At the r²SCAN+D3(BJ) level, an ultrathin sheet of SbInSeTe2 (space group R3m) (2-layer stack) (remark: doubtful) shows an electron affinity (EA) of 4.2 eV.

According to LDA, the (010) surface of BaSr4O5 (space group C2/m) (5.5 Å film) has an electron affinity (EA) of 1.3 eV.

According to r²SCAN+D4, the (110) surface of GaAl4N5 (space group I4/m) (4.6 Å film) has an electron affinity (EA) of 3.4 eV.

According to r²SCAN+SOC, a (100)-oriented BeCdSe2 surface (space group Pmn21) (5.8 Å thick film) has an electron affinity (EA) of 3.6 eV.

At the HSEsol level, a (110)-oriented NaAuC2 surface (space group P4/mmm) (7.9 Å thick film) shows an electron affinity (EA) of 3.7 eV.

At the LDA level, a (001)-oriented surface of MgB4 (magnesium tetraboride) (space group Pnma) (7.4 Å thick film) shows an electron affinity (EA) of 3.9 eV.

At the HSE06 level, a (001)-oriented surface of BaSe3 (barium triselenide) (space group Cmcm) (5.8 Å thick film) shows an electron affinity (EA) of 3.5 eV.

According to r²SCAN+D4, a (001)-oriented surface of Li2O (lithium oxide) (space group P42/mnm) (13.8 Å thick film) has an electron affinity (EA) of 1.4 eV.

At the HSE06 level, a (100)-oriented Ge5Si surface (space group C2/m) (11.9 Å film with H-terminated surfaces) shows an electron affinity (EA) of 3.1 eV.

At the r²SCAN+D3(BJ)-ATM level, a (11-20)-oriented SrAl2As2 surface (space group P63/mmc) (8.0 Å thick film) shows an electron affinity (EA) of 3.2 eV.

According to PBEsol, a (001)-oriented Zr2N2O surface (space group C2/m) (12.2 Å thick film) has an electron affinity (EA) of 3.6 eV.

At the SCAN+rVV10 level, a neutral Cl vacancy (2-fold site) in a sheet of LiZnCl3 (40-atom cell) (remark: doubtful) shows an electron affinity (EA) of 5.0 eV.